{"compound": "orthorhombic Pr3Cu4Si4", "space_group": "Immm", "method": "DFT-r2SCAN", "remark": "4f moments left out", "magnetic moment [μB/atom]": 0.00}
{"compound": "trigonal Fe7Co2", "space_group": "P-3m1", "method": "DFT-r2SCAN", "magnetic moment [μB/atom]": 2.45}
{"compound": "Fe2TiO5", "space_group": "Cmcm", "method": "DFT-HSE06", "magnetic moment [μB/atom]": 0.00}
{"compound": "triclinic NaBa3Mg8(PO4)8", "space_group": "P-1", "method": "r²SCAN0", "remark": "the magnetic order is undecided", "magnetic moment [μB/atom]": 0.02}
{"compound": "orthorhombic Sc2Ni2Si", "space_group": "Immm", "method": "DFT-r2SCAN", "magnetic moment [μB/atom]": 0.00}
{"compound": "monoclinic CsK4Bi4", "space_group": "C2/m", "method": "r²SCAN+rVV10", "magnetic moment [μB/atom]": 0.00}
{"compound": "monoclinic Y15CrO16(O2)8", "space_group": "Cm", "method": "DFT-r2SCAN", "remark": "the magnetic order is undecided", "magnetic moment [μB/atom]": 0.06}
{"compound": "tetragonal MgGa2GeN4", "space_group": "I-42m", "method": "DFT (LDA)", "magnetic moment [μB/atom]": 0.00}
{"compound": "orthorhombic MoB4", "space_group": "Immm", "method": "r²SCAN+rVV10", "magnetic moment [μB/atom]": 0.00}
{"compound": "Rb2S5", "space_group": "P212121", "method": "r²SCAN+rVV10", "magnetic moment [μB/atom]": 0.00}
{"compound": "monoclinic MgP2O6", "space_group": "C2/c", "method": "r²SCAN+rVV10", "magnetic moment [μB/atom]": 0.00}
{"compound": "InP3", "space_group": "R-3m", "method": "r²SCAN+rVV10", "magnetic moment [μB/atom]": 0.00}